SrTl$_{2}$As$_{2}$ (space group R$\bar{3}$m, No. 166)
functional: r2SCAN+rVV10
remark: doubtful: it includes the strain energy of another functional's geometry
ΔH$_{f}$: -0.52 eV/atom

ordered Cd$_{0.5}$Hg$_{0.25}$Zn$_{0.25}$S (space group Pm, No. 6), biaxial ε$_{∥}$ = -3%, (001) plane
functional: LDA
directional harmonic mean hole mass ⟨1/m$_{h}$*⟩⁻¹: 0.278 m₀
total energy per atom referenced to zero strain: 11.56 meV per atom
mean in-plane normal stress in the tension-positive convention: -2.654 GPa

LaInHgS3 (space group Cmcm)
functional: HSE06
calculated band gap: 1.15 eV

MgCdZnSe3 (space group Imm2)
functional: HLE17
conduction-band effective mass: 0.19 m₀

ordered Cd$_{0.25}$Hg$_{0.75}$Te (space group I$\bar{4}$2m, No. 121), biaxial ε$_{∥}$ = -2%, (100) plane
functional: HSE06
V/N: 34.7 Å³/atom

Rb$_{2}$CsNbO$_{4}$ (space group Aem2, No. 39)
functional: PBEsol
conduction-band effective mass: 0.54 m₀

SiSb$_{2}$Te$_{4}$ (space group R3m, No. 160), R3m-ordered, unlike-pair fraction 30%
functional: LDA
remark: doubtful: the gap is so narrow that the bands may be crossed or inverted
calculated band gap: 0.09 eV

ordered TaAs$_{0.5}$P$_{0.5}$ (space group Imm2, No. 44), Imm2-ordered, unlike-pair fraction 33%
functional: PET-OMat-S (machine-learned potential)
total energy with respect to the Imm2 configuration with 17% unlike-atom pairs: -1.228 meV per atom

ScZnAlSn (space group Pmmm, No. 47)
functional: HSE12s
remark: without LO-TO splitting
top zone-centre optical mode: 288 1/cm

Ba$_{2}$CuO$_{2}$F (space group R$\bar{3}$m, No. 166)
functional: DD-r2SCANH
calculated band gap: 5.22 eV

CdWN$_{2}$ (space group P6$_{3}$/mmc, No. 194)
functional: r²SCAN
density of states within about 0.2 eV of the Fermi energy: 0.094 states/eV per atom
VRH shear modulus G: 87.82 GPa
isotropic Young's modulus in the Voigt–Reuss–Hill (VRH) scheme: 232.5 GPa
single-crystal elastic constant C11: 482.1 GPa
single-crystal elastic constant C12: 177.4 GPa
single-crystal elastic constant C13: 107.0 GPa

TiNi$_{4}$Zn$_{2}$Ge (space group P4/mmm, No. 123)
functional: HSE06
lowest zone-centre optic mode frequency (negative when imaginary): 71.63 1/cm

Ta$_{5}$Si$_{2}$C$_{7}$ (space group R3m, No. 160)
functional: TM
density of states within about 0.4 eV of the Fermi energy: 0.602 states/eV per atom

Nb$_{5}$Ir$_{4}$Pd (space group P4/mmm, No. 123)
functional: r²SCAN
ΔH$_{f}$: -0.56 eV/atom

MgZn2HgSe4 (space group Aem2)
functional: r²SCAN
conduction-band effective mass: 0.12 m₀

VMn$_{3}$ (space group Pm$\bar{3}$m, No. 221)
functional: MS-B86bl
V/N: 11.2 Å³/atom

Ti$_{2}$Cu$_{3}$ (space group I4/mmm, No. 139), shear strain of +1.5% between the [001] and [100] directions
functional: PBEsol
density of states within about 0.2 eV of the Fermi energy: 0.919 states/eV per atom
DOS spin polarization near E$_{F}$: -3.83 %
largest atomic spin magnetic moment: 0.261 μB
total energy per atom referenced to zero strain: 0.729 meV per atom
shearing stress (τ): 1.157 GPa

ordered GaSe$_{0.625}$S$_{0.375}$ (space group P3m1, No. 156), pressure: 0.5 GPa
functional: r2SCAN+D3(BJ)
calculated E$_{g}$^dir: 1.534 eV

Mo$_{2}$ZrS$_{3}$Te$_{3}$ (space group P3m1, No. 156)
functional: r2SCAN+rVV10
ΔH$_{f}$: -0.69 eV/atom

NaAg2AlCl6 (space group R3)
functional: LDA
directional harmonic mean hole mass ⟨1/m$_{h}$*⟩⁻¹: 2.712 m₀

Zr$_{3}$SnN (space group Cmcm, No. 63)
functional: MACE-MPA-0 (machine-learned potential)
ΔH$_{f}$: -1.04 eV/atom

americium triiodide (space group P6$_{3}$/m, No. 176)
functional: r²SCAN
V/N: 39.7 Å³/atom

D019 Fe3Ga (space group P63/mmc)
functional: r²SCAN
net spin moment: 1.79 μ_B/atom

AgAuZnSiTe4 (space group I-4)
functional: r²SCAN
compression modulus: 51 GPa

ZrCrNi$_{4}$Te$_{6}$ (space group Pm, No. 6)
functional: r2SCAN+rVV10
remark: doubtful
density of states within about 0.4 eV of the Fermi energy: 0.685 states/eV per atom
DOS spin polarization near E$_{F}$: 21.99 %
largest atomic spin magnetic moment: 3.175 μB

Cu$_{2}$CdSnSeS$_{3}$ (space group P1, No. 1)
functional: HLE16
conduction-band effective mass: 0.21 m₀

Ba$_{2}$SrCaP$_{2}$O (space group Cmme, No. 67)
functional: HSE06
total energy with respect to the Immm-ordered phase: -7.456 meV per atom

AuNaS (space group Cmcm)
functional: PBEsol
ρ$_{calc}$: 6.146 g/cc
average nearest-neighbour interatomic distance: 2.472 Å
lattice parameter a: 5.508 Å
unit-cell parameter b: 7.010 Å
c lattice constant: 7.054 Å
mean distance d$_{avg}$ of the 3 nearest atoms from the Na site: 2.846 Å

VCoNiSi3 (space group R3m), +0.75% uniaxial strain along [1-100]
functional: HSE06
calculated band gap: 0.26 eV

Ni$_{6}$Cu$_{2}$SnPb$_{11}$ (space group Pm, No. 6)
functional: r2SCAN+rVV10
V/N: 21.1 Å³/atom

BaGd2Te3 (space group C2/m)
functional: PBEsol
ΔH$_{f}$: -1.57 eV/atom

Rb$_{2}$CaMgSb$_{2}$ (space group P$\bar{4}$m2, No. 115)
functional: PET-OMat-S+D3(BJ) (machine-learned potential)
single-crystal elastic constant C44: 7.69 GPa
Poisson's ratio from the Hill-averaged bulk and shear moduli: 0.274
speed of sound (longitudinal, polycrystalline): 3.170 km s⁻¹
isotropic aggregate V$_{S}$: 1.769 km s⁻¹
θ$_{D}$ from the mean sound velocity: 177.5 K